{"formula": "PbTe", "sg": "P63/mmc", "xc": "r2SCAN+rVV10", "nearest neighbours (Pb–Te) [Å]": 3.16}
{"formula": "C₁₃H₁₄Cl₂N₂O₂RuS", "sg": "P1̄, triclinic", "xc": "r2SCAN+rVV10", "nearest neighbours (H–C) [Å]": 1.08, "nearest neighbours (N–O) [Å]": 1.16, "nearest neighbours (N–C) [Å]": 1.34, "nearest neighbours (C–C) [Å]": 1.38, "nearest neighbours (O–S) [Å]": 1.56, "nearest neighbours (N–Ru) [Å]": 1.71}
{"formula": "Ta4Al5", "sg": "I4/mmm", "xc": "DFT (r2SCAN)", "nearest neighbours (Al–Al) [Å]": 2.74, "nearest neighbours (Ta–Al) [Å]": 2.75}
{"formula": "Mg2AgSn", "sg": "P4/mmm", "xc": "DFT (r2SCAN)", "nearest neighbours (Mg–Ag) [Å]": 3.05, "nearest neighbours (Mg–Sn) [Å]": 3.05}
{"formula": "Cs₂UOBr₅", "sg": "I4mm, tetragonal", "xc": "r2SCAN+U", "nearest neighbours (U–O) [Å]": 1.80, "nearest neighbours (U–Br) [Å]": 2.74, "nearest neighbours (Cs–Br) [Å]": 3.87}
{"formula": "Y₂Co₃Ge₄", "sg": "Cmce, orthorhombic", "xc": "DFT (r2SCAN)", "nearest neighbours (Co–Ge) [Å]": 2.39, "nearest neighbours (Y–Ge) [Å]": 2.91}
{"formula": "Sc₄Pd₇Si₂", "sg": "Pbam, orthorhombic", "xc": "DFT (r2SCAN)", "nearest neighbours (Pd–Si) [Å]": 2.37, "nearest neighbours (Sc–Pd) [Å]": 2.76, "nearest neighbours (Sc–Si) [Å]": 2.83}
{"formula": "Pt₇Ag₃", "sg": "Amm2, orthorhombic", "xc": "DFT (r2SCAN)", "nearest neighbours (Pt–Pt) [Å]": 2.75, "nearest neighbours (Ag–Ag) [Å]": 2.80, "nearest neighbours (Pt–Ag) [Å]": 2.80}
{"formula": "La₂Pd₆As", "sg": "R3̄m, rhombohedral", "xc": "DFT (r2SCAN)", "nearest neighbours (Pd–As) [Å]": 2.52, "nearest neighbours (La–Pd) [Å]": 2.97}
{"formula": "K2AgU3Se8", "sg": "Cm", "xc": "r2SCAN+rVV10", "nearest neighbours (Ag–Se) [Å]": 2.66, "nearest neighbours (U–Se) [Å]": 2.77, "nearest neighbours (K–Se) [Å]": 3.24}
{"formula": "Sc₂Ta₂C₃", "sg": "C2/m, monoclinic", "xc": "DFT (r2SCAN)", "nearest neighbours (Ta–C) [Å]": 2.12, "nearest neighbours (Sc–C) [Å]": 2.31}
{"formula": "Ba2IrPtSn4", "sg": "Amm2", "xc": "DFT (r2SCAN)", "nearest neighbours (Ir–Sn) [Å]": 2.75, "nearest neighbours (Pt–Sn) [Å]": 2.78, "nearest neighbours (Ba–Ir) [Å]": 3.44, "nearest neighbours (Ba–Pt) [Å]": 3.46}
{"formula": "PdBiSb", "sg": "Pmn2₁, orthorhombic", "xc": "r2SCAN+rVV10", "nearest neighbours (Pd–Sb) [Å]": 2.65, "nearest neighbours (Pd–Bi) [Å]": 2.75}
{"formula": "MnSc₂Se₄", "sg": "C2/m, monoclinic", "xc": "DFT (r2SCAN)", "nearest neighbours (Sc–Se) [Å]": 2.65, "nearest neighbours (Mn–Se) [Å]": 2.66}
{"formula": "Zr₄GaGe₃", "sg": "Pm, monoclinic", "xc": "DFT (r2SCAN)", "nearest neighbours (Ga–Ge) [Å]": 2.56, "nearest neighbours (Ge–Ge) [Å]": 2.67, "nearest neighbours (Zr–Ge) [Å]": 2.75}
{"formula": "Pa₆NCl₁₅", "sg": "Im3̄m, cubic", "xc": "r2SCAN+rVV10", "nearest neighbours (Pa–N) [Å]": 2.45, "nearest neighbours (Pa–Cl) [Å]": 2.71}